compound, space group, case, functional, calculated band gap [eV]
monoclinic titanium nickel arsenide Ti₂NiAs, P2₁/m, "(010) slab, 7.1 Å film", SG4, 0.0
Rb4KF5, I4/mmm, "(100) surface, 5.9 Å film", HISS+SOC, 6.7
tetragonal Ba₂Ag intermetallic, I4/mmm, -, r2SCAN+rVV10, 0.0
cubic ScTi₃Co₁₆Au₄ intermetallic, P4̄3m, -, DFT (PBEsol), 0.0